First-principles data

A complex of Zr at the Hf position and the O vacancy in ferroelectric orthorhombic HfO2 (charge -1, spin 1/2, on the O site with 4 Hf at a mean 2.18 Å, about C1 symmetry, nucleus: Hf with 6 O at 2.08 to 2.20 Å, 3.33 Å from the atom with the most spin) was studied in DD-PBE0 on HSE06 geometries (remark: hardly checked against measurements for such a metal; the electron may be partly the host's own; the orbital term is left out, and may be large; the isotropic part lacks core polarization), where its isotropic ¹⁷⁷Hf hyperfine coupling a equals -21.1 MHz and its axial ¹⁷⁷Hf hyperfine coupling b (A∥ = a + 2b) equals 3.60 MHz.